| crystal | space group | theory | result |
|---|---|---|---|
| Y2CoB6 | Pbam | DFT (r2SCAN) | mean Bader basin volume (Y) 12.5 Å³; mean Bader basin volume (Co) 11.2 Å³; mean Bader basin volume (B) 9.7 Å³ |
| hexagonal intermetallic Y₁₀Al₃Bi₃ | P-62m | DFT (r2SCAN) | mean Bader basin volume (Y) 20.7 Å³; mean Bader basin volume (Al) 39.4 Å³; mean Bader basin volume (Bi) 42.2 Å³ |
| orthorhombic lanthanum palladium sulfide La₇Pd₂S₂ | Imm2 | DFT (r2SCAN) | mean Bader basin volume (La) 28.0 Å³; mean Bader basin volume (Pd) 31.9 Å³; mean Bader basin volume (S) 27.9 Å³ |
| tetragonal intermetallic Y₂Zn₂Sn | P4/mbm | DFT (r2SCAN) | mean Bader basin volume (Y) 17.4 Å³; mean Bader basin volume (Zn) 22.5 Å³; mean Bader basin volume (Sn) 32.7 Å³ |
| orthorhombic palladium iridium selenide Pd₂IrSe₂ | Ibam | DFT (r2SCAN) | mean Bader basin volume (Pd) 16.7 Å³; mean Bader basin volume (Ir) 16.6 Å³; mean Bader basin volume (Se) 18.1 Å³ |
| hexagonal lanthanum iridium palladium phosphide La₂IrPdP₂ | P-6m2 | DFT (r2SCAN) | mean Bader basin volume (La) 20.7 Å³; mean Bader basin volume (Ir) 23.1 Å³; mean Bader basin volume (Pd) 20.6 Å³; mean Bader basin volume (P) 20.4 Å³ |
| orthorhombic iridium zinc boride Ir₂ZnB | Cmcm | DFT (r2SCAN) | mean Bader basin volume (Ir) 16.3 Å³; mean Bader basin volume (Zn) 10.1 Å³; mean Bader basin volume (B) 5.9 Å³ |
| triclinic intermetallic La₂CoGa₂ | P-1 | DFT (r2SCAN) | mean Bader basin volume (La) 24.9 Å³; mean Bader basin volume (Co) 18.9 Å³; mean Bader basin volume (Ga) 24.8 Å³ |
| tetragonal barium strontium titanium oxide BaSr₃Ti₄O₁₂ | P4/mmm | DFT (r2SCAN) | mean Bader basin volume (Ba) 20.0 Å³; mean Bader basin volume (Sr) 15.5 Å³; mean Bader basin volume (Ti) 6.7 Å³; mean Bader basin volume (O) 12.4 Å³ |
| trigonal thallium strontium scandium bromide TlSrScBr₆ | P-31c | r2SCAN+rVV10 | mean Bader basin volume (Tl) 33.0 Å³; mean Bader basin volume (Sr) 19.7 Å³; mean Bader basin volume (Sc) 10.4 Å³; mean Bader basin volume (Br) 41.4 Å³ |
| Au2B2Se3S | C2 | DFT (r2SCAN) | mean Bader basin volume (Au) 22.2 Å³; mean Bader basin volume (B) 6.5 Å³; mean Bader basin volume (Se) 22.5 Å³; mean Bader basin volume (S) 20.2 Å³ |
| monoclinic lanthanum actinium iodide LaAcI₅ | P2₁/m | r2SCAN+rVV10 | mean Bader basin volume (La) 26.0 Å³; mean Bader basin volume (Ac) 28.2 Å³; mean Bader basin volume (I) 46.5 Å³ |
| Ra3Ge2B6O16 | P-1 | DFT (r2SCAN) | mean Bader basin volume (Ra) 26.9 Å³; mean Bader basin volume (Ge) 7.7 Å³; mean Bader basin volume (B) 1.3 Å³; mean Bader basin volume (O) 14.4 Å³ |
| orthorhombic intermetallic Fe₃Pt₁₃ | Amm2 | DFT (r2SCAN) | mean Bader basin volume (Fe) 10.0 Å³; mean Bader basin volume (Pt) 16.1 Å³ |
| MgHfCuIn | P4mm | DFT (r2SCAN) | mean Bader basin volume (Mg) 6.6 Å³; mean Bader basin volume (Hf) 16.9 Å³; mean Bader basin volume (Cu) 22.7 Å³; mean Bader basin volume (In) 29.1 Å³ |
| hexagonal sodium strontium phosphide NaSrP | P-62m | r2SCAN+rVV10 | mean Bader basin volume (Na) 9.7 Å³; mean Bader basin volume (Sr) 21.4 Å³; mean Bader basin volume (P) 44.0 Å³ |